AlHfSi (space group #63) by r2SCAN meta-GGA → average net Bader charge per Hf atom 1.18 e, average net Bader charge per Al atom -0.11 e, average net Bader charge per Si atom -1.07 e
TaNi2Pt (space group Cmcm) by r2SCAN meta-GGA → average net Bader charge per Ta atom 1.58 e, average net Bader charge per Ni atom -0.22 e, average net Bader charge per Pt atom -1.14 e
PuCe3O4Cl4 (space group #99) by r2SCAN+U → average net Bader charge per Ce atom 2.12 e, average net Bader charge per Pu atom 2.11 e, average net Bader charge per O atom -1.33 e, average net Bader charge per Cl atom -0.78 e
Co23B6 (space group Fm-3m) by r2SCAN meta-GGA → average net Bader charge per Co atom 0.13 e, average net Bader charge per B atom -0.48 e
SrLi2Cl4 (space group #122) by r2SCAN meta-GGA → average net Bader charge per Li atom 0.91 e, average net Bader charge per Sr atom 1.65 e, average net Bader charge per Cl atom -0.87 e
Rh2Mg9Y3 (space group #71) by r2SCAN meta-GGA → average net Bader charge per Y atom 1.25 e, average net Bader charge per Mg atom 0.72 e, average net Bader charge per Rh atom -4.70 e
Ir2SrP2 (space group #154) by r2SCAN meta-GGA → average net Bader charge per Sr atom 1.44 e, average net Bader charge per Ir atom -0.50 e, average net Bader charge per P atom -0.22 e
InTl2NaCl6 (space group #87) by r2SCAN+rVV10 → average net Bader charge per Na atom 0.88 e, average net Bader charge per Tl atom 0.79 e, average net Bader charge per In atom 1.77 e, average net Bader charge per Cl atom -0.71 e
Ca2Au3In (space group Fmmm) by r2SCAN meta-GGA → average net Bader charge per Ca atom 1.43 e, average net Bader charge per Au atom -0.96 e, average net Bader charge per In atom 0.01 e
GaPSe4 (space group #20) by r2SCAN+rVV10 → average net Bader charge per Ga atom 1.05 e, average net Bader charge per P atom 0.52 e, average net Bader charge per Se atom -0.39 e
Sm2BaTe4 (space group #62) by r2SCAN+rVV10 → average net Bader charge per Ba atom 1.42 e, average net Bader charge per Sm atom 1.77 e, average net Bader charge per Te atom -1.24 e
Sn2CuLa2 (space group #12) by r2SCAN meta-GGA → average net Bader charge per La atom 1.31 e, average net Bader charge per Cu atom -0.48 e, average net Bader charge per Sn atom -1.07 e